compound; case; functional; result
third transition state in the aqueous cleavage of the Si-C bond of Si(OH)F2-CH3 (a cluster model of a low-k organosilicate) by F⁻ with NH4⁺; "3 further explicit waters, etchant at 1 mol/L, its parts already together, associative path; at this point: 2 H transfers"; ωB97M-V/SMD//B3LYP-D4; "bond order (Wiberg) of the Si–C linkage to the departing fragment 0.70; intrinsic atomic orbital partial charge on the central silicon atom 1.82 e; leaving C atom charge (IAO) -0.92 e"
second transition state in the aqueous cleavage of the Si-C bond of Si(OH)3-C6H5 (a cluster model of a low-k film, as made or after a plasma) by OH⁻; "3 further explicit waters, etchant at 1 mol/L, associative path; at this point: Si-C breaks and H transfer"; ωB97M-V/SMD//B3LYP-D4; "bond order (Wiberg) of the Si–C linkage to the departing fragment 0.20; intrinsic atomic orbital partial charge on the central silicon atom 1.88 e; leaving C atom charge (IAO) -0.47 e"
second transition state in the aqueous cleavage of the Si-C bond of Si(OH)F2-CH3 (a cluster model of a low-k organosilicate) by two HF; "3 further explicit waters, etchant at 1 mol/L, its parts already together, associative path; at this point: Si-C breaks and 3 H transfers"; ωB97M-V/SMD//B3LYP-D4; "bond order (Wiberg) of the Si–C linkage to the departing fragment 0.43; intrinsic atomic orbital partial charge on the central silicon atom 1.95 e; leaving C atom charge (IAO) -0.94 e"
first intermediate in the aqueous cleavage of the Si-C bond of Si(OH)3-CH3 (a cluster model of a low-k organosilicate) by acid hydrolysis with H3O⁺; "6 further explicit waters, etchant at 1 mol/L, dissociative path; at this point: with the bond broken and nothing in its place"; ωB97M-V/SMD//B3LYP-D4; "bond order (Wiberg) of the Si–C linkage to the departing fragment 0.04; intrinsic atomic orbital partial charge on the central silicon atom 1.98 e; leaving C atom charge (IAO) -0.67 e"
second intermediate in the aqueous cleavage of the Si-C bond of SiF3-CH2OH (a cluster model of a low-k film, as made or after a plasma) by HF2⁻; "3 further explicit waters, etchant at 1 mol/L, associative path; at this point: adduct"; ωB97M-V/SMD//B3LYP-D4; "bond order (Wiberg) of the Si–C linkage to the departing fragment 0.66; intrinsic atomic orbital partial charge on the central silicon atom 1.90 e; leaving C atom charge (IAO) -0.48 e"
intermediate in the aqueous cleavage of the Si-C bond of SiF3-CH2SiH3 (a cluster model of SiC or SiCO) by water (helped by NH3); "3 further explicit waters, etchant at 1 mol/L, associative path; at this point: adduct"; ωB97M-V/SMD//B3LYP-D4; "bond order (Wiberg) of the Si–C linkage to the departing fragment 0.76; intrinsic atomic orbital partial charge on the central silicon atom 1.89 e; leaving C atom charge (IAO) -1.12 e; Wiberg bond index of the newly formed Si–O bond 0.69"
second transition state in the aqueous cleavage of the Si-C bond of Si(OSiH3)(OH)2-CH3 (a cluster model of a low-k organosilicate) by two HF; "3 further explicit waters, etchant at 1 mol/L, its parts already together, associative path; at this point: Si-C breaks and 2 H transfers"; ωB97M-V/SMD//B3LYP-D4; "bond order (Wiberg) of the Si–C linkage to the departing fragment 0.43; intrinsic atomic orbital partial charge on the central silicon atom 1.88 e; leaving C atom charge (IAO) -0.87 e"
third transition state in the aqueous cleavage of the Si-C bond of SiF3-CH=CH2 (a cluster model of a low-k film, as made or after a plasma) by HF2⁻; "3 further explicit waters, etchant at 1 mol/L, associative path; at this point: Si-C breaks and H transfer"; ωB97M-V/SMD//B3LYP-D4; "bond order (Wiberg) of the Si–C linkage to the departing fragment 0.44; intrinsic atomic orbital partial charge on the central silicon atom 1.95 e; leaving C atom charge (IAO) -0.62 e"
first intermediate in the aqueous cleavage of the Si-C bond of Si(OH)2F-CH3 (a cluster model of a low-k organosilicate) by two HF; "3 further explicit waters, etchant at 1 mol/L, its parts already together, associative path; at this point: adduct"; ωB97M-V/SMD//B3LYP-D4; "bond order (Wiberg) of the Si–C linkage to the departing fragment 0.78; intrinsic atomic orbital partial charge on the central silicon atom 1.87 e; leaving C atom charge (IAO) -0.93 e"
first intermediate in the aqueous cleavage of the Si-C bond of SiF3-CH2NH2 (a cluster model of a low-k film, as made or after a plasma) by OH⁻; "3 further explicit waters, etchant at 1 mol/L, associative path; at this point: adduct"; ωB97M-V/SMD//B3LYP-D4; "bond order (Wiberg) of the Si–C linkage to the departing fragment 0.72; intrinsic atomic orbital partial charge on the central silicon atom 1.90 e; leaving C atom charge (IAO) -0.60 e; Wiberg bond index of the newly formed Si–O bond 0.71"